Ge4NiPt7Si4 [Pm, no. 6], +1.5% equibiaxial strain in (001), other strain components zero / AM05 / density of states within about 0.4 eV of the Fermi level: 0.295 states/eV per atom
Fe2OF3 [Cmcm] / DFT-PBEsol (remark: not the ground state; doubtful) / density of states within about 0.4 eV of the Fermi level: 0.749 states/eV per atom / spin polarisation near the Fermi level: -81.33 %
NbNi9Ga2 [P4/mmm], +2% biaxial strain in the (001) plane, other dimensions held / PW91 (remark: doubtful: the average over energy may be far from the value at the Fermi level itself, and can even change the other way) / density of states within about 0.4 eV of the Fermi level: 0.574 states/eV per atom
CuInO4Si [I212121, no. 24] / DFT-PBEsol / density of states within about 0.4 eV of the Fermi level: 0.531 states/eV per atom
titanium nickel tin (TiNiSn) [Amm2, no. 38] / DFT (LDA) / density of states within about 0.4 eV of the Fermi level: 0.958 states/eV per atom / spin polarisation near the Fermi level: 0.19 % / largest spin moment on one atom: 0.239 μB
ordered Ge0.5SiSn0.5C [P3m1, no. 156] / DFT-r2SCAN / density of states within about 0.4 eV of the Fermi level: 0.095 states/eV per atom
Ge6PbSi5 [P3m1, no. 156] / DFT-r2SCAN (remark: doubtful) / density of states within about 0.4 eV of the Fermi level: 0.093 states/eV per atom
NbAsP [Cm], -0.75% uniaxial strain along [010] / DFT-PBEsol / density of states within about 0.4 eV of the Fermi level: 0.154 states/eV per atom / energy relative to the unstrained cell: 0.711 meV/atom / uniaxial stress, positive in tension: -1.629 GPa
SeTe [Cmcm, no. 63] / DFT-PBEsol / density of states within about 0.4 eV of the Fermi level: 0.564 states/eV per atom
Mo3S5TaTe3 [Pm, no. 6] / MS2 / density of states within about 0.4 eV of the Fermi level: 0.306 states/eV per atom
ordered VW0.5Mo0.5Si4 [Cmm2, no. 35] / DFT-PBEsol / density of states within about 0.4 eV of the Fermi level: 0.322 states/eV per atom
O2WZr [P-6, no. 174] / DFT-PBE / density of states within about 0.4 eV of the Fermi level: 0.580 states/eV per atom
CHf3N2 [C2/m, no. 12], under biaxial strain of -2% in the (001) plane / AM05 / density of states within about 0.4 eV of the Fermi level: 0.239 states/eV per atom / energy relative to the unstrained cell: 19.43 meV/atom / mean in-plane stress, positive in tension: -14.10 GPa
GeNi3PdSi [Pmma, no. 51], P = 4.5 GPa / revPBE / density of states within about 0.4 eV of the Fermi level: 0.570 states/eV per atom
C6Ta5Ti [Cmmm, no. 65], [100] axis strained uniaxially by -1.5% / DFT-PBEsol (remark: doubtful) / density of states within about 0.4 eV of the Fermi level: 0.300 states/eV per atom
CrMo5N8Zr2 [P2/m, no. 10] / DFT (LDA) / density of states within about 0.4 eV of the Fermi level: 0.452 states/eV per atom